Simulation summary

Fe3Ni [P4/mmm]
functional: G0W0@PBEsol
electron inelastic mean free path at 2 eV (G0W0 on top of PBEsol): 0.9 nm
τh at 2 eV (G₀W₀, PBEsol starting point): 2.5 fs
IMFP of majority-spin electrons relative to minority-spin electrons at 2 eV (single-shot GW, PBEsol orbitals): 21.4

ZnIn₃AsSe₄ [R3m, #160]
functional: an optimally tuned hybrid with spin-orbit coupling
calculated E_gap: 2.1 eV

HgAs₂ [Pna2₁, #33]
functional: DFT-HSE06
calculated E_gap: 1.0 eV

lanthanum heptatantalate [P6̄c2, #188], spin polarisation off
functional: DFT-r2SCAN
K0: 201 GPa